DFT results

Within PET-MAD-S 1.6 (machine-learned potential), hafnium silicate (HfSiO4) in F-43m (-2.25% (001) biaxial strain) is found to have an energy difference ΔE with respect to the unstrained lattice of 4.956 meV atom⁻¹ and an average in-plane stress (tensile positive) of -1.546 GPa.